DFT results

SrSiO<sub>3</sub> [Pm-3m, no. 221], point defect H<sub>O</sub>, 1 of 24 replaced
functional: DFT-LDA
total magnetic moment per cell: 0.973 Bohr magnetons
largest local magnetic moment (spin contribution): 0.340 Bohr magnetons

In<sub>2</sub>CdO<sub>4</sub> [I4<sub>1</sub>/amd, no. 141], point defect Ag<sub>In</sub>, 1 of 8 replaced
functional: DFT-LDA
total magnetic moment per cell: 1.967 Bohr magnetons
largest local magnetic moment (spin contribution): 0.656 Bohr magnetons

SiSSe [C2/m, no. 12], point defect As<sub>S</sub>, 25% As substitution
functional: DFT-LDA
total magnetic moment per cell: 1 Bohr magnetons
largest local magnetic moment (spin contribution): 0.725 Bohr magnetons

galena (PbS) [Fm-3m, no. 225], point defect Sb<sub>S</sub>, 6.25% Sb substitution
functional: HSE06 hybrid DFT
remark: doubtful
total magnetic moment per cell: 0.248 Bohr magnetons
largest local magnetic moment (spin contribution): 0.092 Bohr magnetons

SnZnCu<sub>2</sub>S<sub>4</sub> [I-42m, no. 121], point defect Ru<sub>Cu</sub>, 1 of 8 replaced
functional: r2SCAN meta-GGA
total magnetic moment per cell: 3 Bohr magnetons
largest local magnetic moment (spin contribution): 1.832 Bohr magnetons

LiCl [P6<sub>3</sub>/mmc, no. 194], neutral point defect H<sub>i</sub>, supercell of 48 atoms
functional: WC
total magnetic moment per cell: 1 Bohr magnetons
largest local magnetic moment (spin contribution): 0.215 Bohr magnetons

FeCuBr<sub>2</sub>I<sub>2</sub> [C2, no. 5], neutral point defect V<sub>Cu</sub>, supercell of 30 atoms
functional: r2SCAN meta-GGA
remark: not the ground state
total magnetic moment per cell: 24 Bohr magnetons
largest local magnetic moment (spin contribution): 3.692 Bohr magnetons

Sc<sub>2</sub>LuYO<sub>6</sub> [R3, no. 146], neutral point defect V<sub>Y</sub>, supercell of 40 atoms
functional: r2SCAN+D3(BJ)
total magnetic moment per cell: 3 Bohr magnetons
largest local magnetic moment (spin contribution): 0.621 Bohr magnetons

Ba2IrCuO6 [I4/m], Sr substituting for Ba, 1 in 6
functional: HISS
remark: not the ground state
total magnetic moment per cell: 12 Bohr magnetons
largest local magnetic moment (spin contribution): 1.538 Bohr magnetons

GaInP<sub>2</sub> [R-3m, no. 166], point defect Hg<sub>In</sub>, 1 of 8 replaced
functional: r2SCAN+D3(BJ)
remark: doubtful: the moment doesn't fit the electron count, so bands are partly filled on this k-mesh
total magnetic moment per cell: 0.532 Bohr magnetons
largest local magnetic moment (spin contribution): 0.053 Bohr magnetons

Sr2CaI6, neutral Sr vacancy in a sheet, 45-atom cell
functional: DFT (PBEsol)
total magnetic moment per cell: 2 Bohr magnetons
largest local magnetic moment (spin contribution): 0.382 Bohr magnetons

CrSi<sub>2</sub> [Fddd, no. 70], neutral point defect Cr<sub>Si</sub>, supercell of 36 atoms
functional: mBJ
total magnetic moment per cell: 2.003 Bohr magnetons
largest local magnetic moment (spin contribution): 1.886 Bohr magnetons

Hf2ZrTiSe8 [P2/m], V substituting for Hf, 1 in 6
functional: r2SCAN+D3(BJ)
remark: doubtful: the moment doesn't fit the electron count, so bands are partly filled on this k-mesh
total magnetic moment per cell: 1.468 Bohr magnetons
largest local magnetic moment (spin contribution): 1.583 Bohr magnetons

Al<sub>2</sub>Cs<sub>2</sub>P<sub>2</sub>S [C2/m, no. 12], neutral point defect P<sub>S</sub>, supercell of 35 atoms
functional: r2SCAN+rVV10
total magnetic moment per cell: 1 Bohr magnetons
largest local magnetic moment (spin contribution): 0.439 Bohr magnetons

ZnHg<sub>2</sub>STe<sub>2</sub> [I-4m2, no. 119], point defect Sb<sub>S</sub>, 1 of 5 replaced
functional: r2SCAN+D4
remark: doubtful
total magnetic moment per cell: 0.250 Bohr magnetons
largest local magnetic moment (spin contribution): 0.047 Bohr magnetons

In<sub>2</sub>NP [P3m1, no. 156], point defect C<sub>N</sub> (site 2 of 4), 1 of 12 replaced
functional: PBE0
remark: doubtful
total magnetic moment per cell: 0.500 Bohr magnetons
largest local magnetic moment (spin contribution): 0.130 Bohr magnetons

PtCa<sub>2</sub>O<sub>4</sub> [Pbam, no. 55], point defect N<sub>O</sub> (next to 2 Pt), 1 of 16 replaced
functional: DFT (PBEsol)
total magnetic moment per cell: 1 Bohr magnetons
largest local magnetic moment (spin contribution): 0.422 Bohr magnetons

RuSrTeO<sub>6</sub> [P312, no. 149], neutral point defect Te<sub>i</sub>, supercell of 27 atoms
functional: r2SCAN meta-GGA
total magnetic moment per cell: 4 Bohr magnetons
largest local magnetic moment (spin contribution): 1.241 Bohr magnetons

Co<sub>3</sub>RuSc<sub>4</sub> [P4/mmm, no. 123], point defect Ta<sub>Sc</sub> (next to 8 Co), 1 of 16 replaced
functional: r2SCAN meta-GGA
remark: doubtful
total magnetic moment per cell: 3.662 Bohr magnetons

Mn1 Na2 Se4 Sn1 [I$\bar{4}$, #82], gallium replacing tin (GaSn), 1 in every 4 substituted
functional: MS1
remark: doubtful: the moment doesn't fit the electron count, so bands are partly filled on this k-mesh
total magnetic moment per cell: 0.586 Bohr magnetons
largest local magnetic moment (spin contribution): 4.249 Bohr magnetons

CdMgSTe [R3m, no. 160], point defect Ag<sub>Cd</sub> (next to 1 S and 3 Te), 1 of 8 replaced
functional: r2SCAN+rVV10
remark: doubtful: the moment doesn't fit the electron count, so bands are partly filled on this k-mesh
total magnetic moment per cell: 0.556 Bohr magnetons
largest local magnetic moment (spin contribution): 0.100 Bohr magnetons

GaCoLa<sub>3</sub>S<sub>7</sub> [P6<sub>3</sub>, no. 173], neutral point defect V<sub>S</sub> (site 3 of 3), supercell of 24 atoms
functional: DFT (PBEsol)
total magnetic moment per cell: 2 Bohr magnetons
largest local magnetic moment (spin contribution): 1.493 Bohr magnetons

MgO [Fm-3m, no. 225], point defect Cr<sub>Mg</sub>, 1 of 27 replaced
functional: PBEsol+SOC
total magnetic moment per cell: 4 Bohr magnetons
largest local magnetic moment (spin contribution): 3.550 Bohr magnetons
largest absolute orbital contribution to an atom's magnetic moment: 0.041 Bohr magnetons

CuNiWTi [P4mm, no. 99], point defect Zr<sub>Ti</sub>, 12.5% Zr substitution
functional: SOGGA
total magnetic moment per cell: 0.000 Bohr magnetons
largest local magnetic moment (spin contribution): 0.000 Bohr magnetons

ZnKP [P6<sub>3</sub>/mmc, no. 194], point defect Se<sub>P</sub>, 1 of 8 replaced
functional: RS-DDH
remark: doubtful
total magnetic moment per cell: 0.500 Bohr magnetons
largest local magnetic moment (spin contribution): 0.020 Bohr magnetons

β-HgS [F-43m], Zr substituting for Hg, 12.5% Zr
functional: r2SCAN meta-GGA
remark: doubtful
total magnetic moment per cell: 0.187 Bohr magnetons
largest local magnetic moment (spin contribution): 0.101 Bohr magnetons

A-site-ordered perovskite Mn<sub>4</sub>Cu<sub>3</sub>CaO<sub>12</sub>, point defect Fe<sub>Mn</sub>, 25% Fe substitution
functional: r2SCAN meta-GGA
remark: doubtful
total magnetic moment per cell: 16 Bohr magnetons

Sn<sub>2</sub>Pb<sub>6</sub>S<sub>7</sub>Se [Pmmm, no. 47], point defect Cu<sub>Sn</sub>, 1 of 4 replaced
functional: DFT (PBEsol)
remark: doubtful
total magnetic moment per cell: 0.454 Bohr magnetons
largest local magnetic moment (spin contribution): 0.121 Bohr magnetons

wolframite-type ScTaO4 [P2/c], Ir substituting for Ta, 12.5% Ir
functional: r2SCAN+rVV10
total magnetic moment per cell: 2 Bohr magnetons
largest local magnetic moment (spin contribution): 0.928 Bohr magnetons

Ag<sub>3</sub>NaS<sub>2</sub> [Fd-3m, no. 227], point defect Ni<sub>Ag</sub>, 1 of 12 replaced
functional: DFT-LDA
total magnetic moment per cell: 1 Bohr magnetons
largest local magnetic moment (spin contribution): 0.682 Bohr magnetons

gahnite (Al<sub>2</sub>ZnO<sub>4</sub>), point defect Cd<sub>Al</sub>, 1 of 16 replaced
functional: DFT-LDA
total magnetic moment per cell: 0.999 Bohr magnetons
largest local magnetic moment (spin contribution): 0.114 Bohr magnetons

FeMgF<sub>4</sub> [C2/c, no. 15], point defect O<sub>F</sub> (next to 1 Fe and 2 Mg), 1 of 16 replaced
functional: r2SCAN meta-GGA
total magnetic moment per cell: 17 Bohr magnetons
largest local magnetic moment (spin contribution): 3.759 Bohr magnetons